Calculated properties

SnF₄(001) slab, top Sn atom (originally bonded to 6 F) carrying 3 Br (the surface has 3 F fewer), 1.65 nm² cell
functional: r²SCAN+rVV10
remark: a state may be metastable
Bader charge on Sn: 2.31 e
total Bader charge of the ligands: -1.19 e
outward shift of the Sn atom: 0.83 angstrom
shortest tin–surface bond length: 2.06 angstrom
number of bonds still linking the Sn atom to the surface: 2

bare Cu(100), surface Cu atom (bonded to 8 Cu, and to N of the adsorbate; 0.1 Å above the adsorbate-free surface's top heavy atom) beside reacted N2O (split into N2 (on Cu) and O (on Cu)), coverage 0.99 per nm²
functional: PBEsol ΔSCF on r²SCAN+rVV10 geometries
remark: other products may be lower
Cu 2p3/2 core-level binding energy relative to EF (calibrated against one experimental peak): 932.83 eV
XPS chemical shift of Cu 2p3/2 from the substrate component: 0.02 eV